Simulation summary

At the PBEsol+D3(BJ) level, Ga₂In₂S₃Se in P3m1, no. 156 shows an electron effective mass m* of 0.14 m_e. At the DFT (PBEsol) level, Br₂Li₄O in I4/mmm, no. 139 shows a theoretical direct band gap of 4.772 eV. At the r2SCAN meta-GGA level, AgAuSb₄ in P2/m, no. 10 shows a density of states within about 0.2 eV of the Fermi energy of 0.445 states/eV per atom. According to r2SCAN meta-GGA, Au₂K₂MgSe₄Zn in C222, no. 21 has an average distance d_avg from Zn to the 4 nearest atoms of 2.507 Å. According to r2SCAN+SOC, ZrScAg8 in P4/m has an atomic volume of 17.8 Å³/atom. According to DFT (PBEsol), Mo₂NiRu in Pmm2, no. 25 has a density of states within about 0.2 eV of the Fermi energy of 0.997 states/eV per atom, a mean magnitude of the group velocity on the Fermi surface of 3.509 10⁵ m/s, an arithmetic mean of the Voigt and Reuss shear moduli of 108.7 GPa, a modulus of elasticity (Hill average) of 289.1 GPa, an intraband plasma frequency ω_p (isotropic average) of 5.566 eV and a direction-averaged resistivity scaling figure of merit (ρ_0λ) of 6.848 10⁻¹⁶ Ω m². At the HSE06 hybrid DFT level, MgCu2-type Pt₂Sr (remark: doubtful: it includes the strain energy of another functional's geometry) shows a ΔE_f of -0.94 eV atom⁻¹. According to PBEsol+DMFT, GeMn₄Pd₄ in I4/mmm, no. 139 (on the lattice of Ag4Pd4Ge) has a maximum long-time d-shell magnetic moment in the paramagnetic phase of 3.904 μB and a maximum short-time (τ = 0) d-shell moment of 3.992 μB. At the DFT (PBEsol) level, B₂Ga₂InSb₅ in R3m, no. 160 shows a ΔE_f of 0.29 eV atom⁻¹. At the DFT (PBEsol) level, RhRuTa₂ in P4/mmm, no. 123 shows a ΔE_f of -0.35 eV atom⁻¹. According to r2SCAN meta-GGA, RbSe₆Si₂Tl₃ in P1, no. 1 has an atomic volume of 31.1 Å³/atom. According to PET-MAD-S 1.6 (machine-learned potential), LiIn2BiI6 in R3 has a B_0 of 8 GPa. According to MS1, As₂BrHSr₄ in R3̄m, no. 166 has an atomic volume of 31.2 Å³/atom. At the PET-OMat-S (machine-learned potential) level, CdCl₆Cs₂Sn in Fm3̄m, no. 225 (remark: without LO-TO splitting) shows an ω_max(Γ) of 251 1/cm. According to DFT (PBEsol), Ba₂F₂OSe₂Ta₂ in I4/mmm, no. 139 has a density of states within about 0.2 eV of the Fermi energy of 0.400 states/eV per atom, an arithmetic mean of the Voigt and Reuss shear moduli of 43.88 GPa, a modulus of elasticity (Hill average) of 112.3 GPa, an elastic stiffness c11 of 216.3 GPa, an elastic stiffness c12 of 63.01 GPa and an elastic stiffness c13 of 45.08 GPa. According to r2SCAN meta-GGA, full-Heusler Co₂GaMn (+2% biaxial strain in the (111) plane) has a density of states within about 0.2 eV of the Fermi energy of 0.814 states/eV per atom, a mean magnitude of the group velocity on the Fermi surface of 2.247 10⁵ m/s, a spin polarisation in the vicinity of the Fermi level of -5.68 %, a largest local magnetic moment (spin contribution) of 3.093 μB, a ΔE vs. the undeformed cell of 12.45 meV/atom and an average in-plane stress (tensile positive) of 7.918 GPa. As measured, unstrained Co2GaMn (L21, Fm-3m) has an ordered moment of 3 μB (for Mn). At the r2SCAN+SOC level, AsIn₄PSb₂ in Cm, no. 8 (+2.4% shear strain between [010] and [100]) shows a ΔE vs. the undeformed cell of 1.115 meV/atom and a shearing stress (τ) of 0.482 GPa. According to DFT-LDA, LiNbO3-type ZnTiO3 in R3c has a theoretical band-gap energy of 2.81 eV. In experiments on ZnTiO3 (R-3), the band gap is 3.1 eV. At the DFT-LDA level, Al₆As₅Sb in P3m1, no. 156 (remark: doubtful: it includes the strain energy of another functional's geometry) shows a ΔE_f of -0.39 eV atom⁻¹. At the BEEF-vdW level, MoPtS2Se2 in P-6m2 (remark: doubtful: it relaxed to a cell whose proportions differ from the given one's by over 8%) shows a ΔE_f of -0.20 eV atom⁻¹. According to PET-MAD-S 1.6 (machine-learned potential), Si2CSn in Fmm2 (+2.4% biaxial strain in the (001) plane) has an atomic volume of 19.1 Å³/atom. At the rev-vdW-DF2 level, NbZn₂ in I4/mmm, no. 139 shows a minimum optical phonon frequency ω_min at the Γ point (imaginary modes negative) of 148.8 1/cm. At the PBEsol+DMFT level, Al₃Ga₂Rh in Immm, no. 71 shows a maximum long-time d-shell magnetic moment in the paramagnetic phase of 0.050 μB, a maximum short-time (τ = 0) d-shell moment of 1.108 μB and a QP mass enhancement of 1.016. According to PET-OMat-S (machine-learned potential), Co3TlAl2 in P4/mmm has an arithmetic mean of the Voigt and Reuss shear moduli of 62.89 GPa, a modulus of elasticity (Hill average) of 164.2 GPa, an elastic stiffness c11 of 229.5 GPa, an elastic stiffness c12 of 92.94 GPa, an elastic stiffness c13 of 107.4 GPa and an elastic stiffness c33 of 195.1 GPa.